{"formula": "TlBr₂I", "sg": "P6₃/mmc", "case": "Cl atom occupying an I lattice site (ClI), 1/8 substitution", "xc": "DFT (LDA)", "computed widest gap near the Fermi level [eV]": 1.228, "computed gap between filled and empty levels [eV]": 1.228}